Simulation summary

AlNbCo6 in P4/mmm, neutral Al-on-Nb antisite, 32-atom cell; LDA; average displacement of first-nearest-neighbor atoms away from the defect site -0.037 angstrom; greatest distance moved by any host atom 0.040 angstrom
PbZr2SnO8 in #35; GGA-PBE (remark: doubtful: it includes the strain energy of another functional's geometry); alloy formation enthalpy from the Cmmm parent compounds PbSn3O8 and PbZr3O8 19.54 meV atom⁻¹
Nb2CO(10-10) in #166, 5.5 Å thick; GGA-PBE; work function 4.54 eV
AgNO2 (silver nitrite) in #44, neutral nitrogen vacancy, 32-atom supercell, referenced to the pure elements; rev-vdW-DF2; formation energy 1.25 eV
Na9Sb2P in Immm; GGA-PBEsol; mass per unit volume 2.753 g/cm^3; average nearest-neighbor distance 3.028 angstrom; unit cell dimension a 5.147 angstrom; lattice constant b 7.266 angstrom; cell length c 15.53 angstrom; average nearest-neighbor distance around P (CN = 8) 2.970 angstrom
HfZrSi2O8 in #82; HSE06; calculated widest band gap in the vicinity of the Fermi level 6.085 eV; calculated HOMO-LUMO gap 6.085 eV
Cd5S3Se2 in #160, antimony dopant on a selenium site (site 1 of 2), 12.5% Sb substitution; mBJ (remark: doubtful: the moment doesn't fit the electron count, so bands are partly filled on this k-mesh); total magnetic moment per cell 0.778 Bohr magnetons; maximum local spin moment 0.227 Bohr magnetons
Ge2N2O in Cmc21; GGA-PBEsol; calculated electronic band gap 2.66 eV